r²SCAN+rVV10 gives a wurtzite AlN(0001) capacitor with short-circuited Ir(111) electrodes (8 cation planes thick, fcc Ir strained to fit the film, abrupt single-domain model) (remark: not checked against measurements) a minimum principal strain of the electrode matched to the film (tensile positive) of -1.3 % and an electrode ε1 (higher principal value, matched to film, tensile +) of -1.3 %.

r²SCAN+rVV10 gives a short-circuited capacitor of tetragonal P4mm KNbO3(001) with TiN(001) electrodes (17 cation planes thick, ending in KO, rock-salt TiN strained to fit the film, abrupt single-domain model) (remark: not checked against measurements) a minimum principal strain of the electrode matched to the film (tensile positive) of -6.0 % and an electrode ε1 (higher principal value, matched to film, tensile +) of -6.0 %.

r²SCAN+rVV10 predicts that a shorted capacitor of wurtzite ZnO (0001) between Si-ended CoSi2(111) electrodes (8 cation planes thick, fluorite-type CoSi2 strained to fit the film, abrupt single-domain model) (remark: not checked against measurements) has a minimum principal strain of the electrode matched to the film (tensile positive) of -0.7 % and an electrode ε1 (higher principal value, matched to film, tensile +) of -0.7 %.

r²SCAN+rVV10 predicts that a zero-bias MIM junction of FE HfO2(001) (Pca2_1) with W(110) on both sides (4 cation planes thick, bcc W strained to fit the film, abrupt single-domain model, polarization counted from cubic fluorite) (remark: not checked against measurements) has a minimum principal strain of the electrode matched to the film (tensile positive) of -0.1 % and an electrode ε1 (higher principal value, matched to film, tensile +) of 1.7 %.

r²SCAN+rVV10 predicts that a polar o-phase (Pca21) Hf0.5Zr0.5O2 (111) layer between two grounded Cu (111) contacts (6 cation planes thick, ordered alloy, fcc Cu strained to fit the film, abrupt single-domain model, polarization counted from cubic fluorite) (remark: not checked against measurements) has a minimum principal strain of the electrode matched to the film (tensile positive) of -5.7 % and an electrode ε1 (higher principal value, matched to film, tensile +) of -3.2 %.

r²SCAN+rVV10 gives a shorted capacitor of wurtzite Al0.75Sc0.25N (0001) between Zr(0001) electrodes (8 cation planes thick, ordered alloy with zigzag chains of the rarer cation, hcp Zr strained to fit the film, single domain) (remark: not checked against measurements) a minimum principal strain of the electrode matched to the film (tensile positive) of -0.9 % and an electrode ε1 (higher principal value, matched to film, tensile +) of -0.2 %.

r²SCAN+rVV10 gives a zero-bias MIM junction of FE ZrO2(001) (Pca2_1) with V(110) on both sides (8 cation planes thick, bcc V strained to fit the film, abrupt single-domain model, polarization counted from cubic fluorite) (remark: not checked against measurements) a minimum principal strain of the electrode matched to the film (tensile positive) of 2.1 % and an electrode ε1 (higher principal value, matched to film, tensile +) of 4.0 %.

r²SCAN+rVV10 gives a shorted capacitor of polar (Pca21) Hf0.5Zr0.5O2 (001) between Ni(001) electrodes (8 cation planes thick, ordered alloy, fcc Ni strained to fit the film, abrupt single-domain model, polarization counted from cubic fluorite) (remark: not checked against measurements) a minimum principal strain of the electrode matched to the film (tensile positive) of -3.2 % and an electrode ε1 (higher principal value, matched to film, tensile +) of 0.8 %.

r²SCAN+rVV10 gives a shorted capacitor of polar (Pca21) HfO2 (001) between Au(111) electrodes (8 cation planes thick, fcc Au strained to fit the film, abrupt single-domain model, polarization counted from cubic fluorite) (remark: not checked against measurements) a minimum principal strain of the electrode matched to the film (tensile positive) of 3.4 % and an electrode ε1 (higher principal value, matched to film, tensile +) of 3.7 %.

r²SCAN+rVV10 predicts that a P4mm PbTiO3(001) slab between two SrO-terminated SrNbO3(001) electrodes held at the same potential (17 cation planes thick, ending in TiO2, cubic perovskite SrNbO3 strained to fit the film, abrupt single-domain model) (remark: not checked against measurements) has a minimum principal strain of the electrode matched to the film (tensile positive) of -3.7 % and an electrode ε1 (higher principal value, matched to film, tensile +) of -3.7 %.

r²SCAN+rVV10 predicts that a tetragonal P4mm PbTiO3(001) ferroelectric capacitor with Cu(001) electrodes under short-circuit boundary conditions (17 cation planes thick, ending in PbO, fcc Cu strained to fit the film, abrupt single-domain model) (remark: not checked against measurements) has a minimum principal strain of the electrode matched to the film (tensile positive) of 8.7 % and an electrode ε1 (higher principal value, matched to film, tensile +) of 8.7 %.

r²SCAN+rVV10 gives a polar orthorhombic HfO2(001) thin film (space group Pca2_1) with silicon-terminated CoSi2(001) top and bottom electrodes shorted together (8 cation planes thick, fluorite-type CoSi2 strained to fit the film, abrupt single-domain model, polarization counted from cubic fluorite) (remark: not checked against measurements) a minimum principal strain of the electrode matched to the film (tensile positive) of -5.6 % and an electrode ε1 (higher principal value, matched to film, tensile +) of -1.6 %.

r²SCAN+rVV10 gives a wurtzite Al0.67Sc0.33N(0001) capacitor with short-circuited Pt(110) electrodes (8 cation planes thick, ordered alloy with zigzag chains of the rarer cation, fcc Pt strained to fit the film, abrupt single-domain model) (remark: not checked against measurements) a minimum principal strain of the electrode matched to the film (tensile positive) of -6.5 % and an electrode ε1 (higher principal value, matched to film, tensile +) of 1.3 %.

r²SCAN+rVV10 gives a wurtzite AlN(0001) slab between two NiSi2(110) contacts held at equal potential (8 cation planes thick, fluorite-type NiSi2 strained to fit the film, abrupt single-domain model) (remark: not checked against measurements) a minimum principal strain of the electrode matched to the film (tensile positive) of 0.0 % and an electrode ε1 (higher principal value, matched to film, tensile +) of 2.0 %.

r²SCAN+rVV10 predicts that a zero-bias MIM junction of FE HfO2(001) (Pca2_1) with Pd(111) on both sides (8 cation planes thick, fcc Pd strained to fit the film, abrupt single-domain model, polarization counted from cubic fluorite) (remark: not checked against measurements) has a minimum principal strain of the electrode matched to the film (tensile positive) of -5.3 % and an electrode ε1 (higher principal value, matched to film, tensile +) of 5.0 %.

r²SCAN+rVV10 predicts that an orthorhombic (Pca2_1) ZrO2(001) ferroelectric capacitor with Ti-terminated TiN(111) electrodes at zero bias (6 cation planes thick, rock-salt TiN strained to fit the film, abrupt single-domain model, polarization counted from cubic fluorite) (remark: not checked against measurements) has a minimum principal strain of the electrode matched to the film (tensile positive) of 1.7 % and an electrode ε1 (higher principal value, matched to film, tensile +) of 1.9 %.

r²SCAN+rVV10 gives a shorted capacitor of wurtzite AlN (0001) between Ti-ended TiN(111) electrodes (10 cation planes thick, rock-salt TiN strained to fit the film, abrupt single-domain model) (remark: not checked against measurements) a minimum principal strain of the electrode matched to the film (tensile positive) of 3.9 % and an electrode ε1 (higher principal value, matched to film, tensile +) of 3.9 %.

r²SCAN+rVV10 gives a tetragonal P4mm PbTiO3(001) ferroelectric capacitor with Pt(001) electrodes under short-circuit boundary conditions (17 cation planes thick, ending in TiO2, at -1% biaxial strain, fcc Pt strained to fit the film, abrupt single-domain model) (remark: not checked against measurements) a minimum principal strain of the electrode matched to the film (tensile positive) of -2.4 % and an electrode ε1 (higher principal value, matched to film, tensile +) of -2.4 %.

r²SCAN+rVV10 gives a shorted capacitor of tetragonal (P4mm) PbTiO3 (001) between V(001) electrodes (16 cation planes thick, ending in TiO2 below and PbO above, bcc V strained to fit the film, abrupt single-domain model) (remark: not checked against measurements) a minimum principal strain of the electrode matched to the film (tensile positive) of -7.9 % and an electrode ε1 (higher principal value, matched to film, tensile +) of -7.9 %.

r²SCAN+rVV10 gives the Ti(0001)/w-AlN(0001)/Ti(0001) junction in short circuit (8 cation planes thick, hcp Ti strained to fit the film, single domain) (remark: not checked against measurements) a minimum principal strain of the electrode matched to the film (tensile positive) of 5.9 % and an electrode ε1 (higher principal value, matched to film, tensile +) of 5.9 %.

r²SCAN+rVV10 gives a shorted capacitor of tetragonal (P4mm) KNbO3 (001) between SrO-ended SrMoO3(001) electrodes (17 cation planes thick, ending in NbO2, cubic perovskite SrMoO3 strained to fit the film, abrupt single-domain model) (remark: not checked against measurements) a minimum principal strain of the electrode matched to the film (tensile positive) of -0.3 % and an electrode ε1 (higher principal value, matched to film, tensile +) of -0.3 %.

r²SCAN+rVV10 predicts that a polar Pca2_1 Hf0.5Zr0.5O2(001) slab between two CoAl(110) electrodes held at the same potential (8 cation planes thick, ordered alloy, CsCl-type CoAl strained to fit the film, abrupt single-domain model, polarization counted from cubic fluorite) (remark: not checked against measurements) has a minimum principal strain of the electrode matched to the film (tensile positive) of -6.9 % and an electrode ε1 (higher principal value, matched to film, tensile +) of -5.2 %.

r²SCAN+rVV10 predicts that a wurtzite AlN(0001) capacitor with short-circuited W(111) electrodes (8 cation planes thick, bcc W strained to fit the film, abrupt single-domain model) (remark: not checked against measurements) has a minimum principal strain of the electrode matched to the film (tensile positive) of 4.3 % and an electrode ε1 (higher principal value, matched to film, tensile +) of 4.3 %.

r²SCAN+rVV10 predicts that a tetragonal P4mm BaTiO3(001) ferroelectric capacitor with Ir(001) electrodes under short-circuit boundary conditions (17 cation planes thick, ending in BaO, fcc Ir strained to fit the film, abrupt single-domain model) (remark: not checked against measurements) has a minimum principal strain of the electrode matched to the film (tensile positive) of 3.1 % and an electrode ε1 (higher principal value, matched to film, tensile +) of 3.1 %.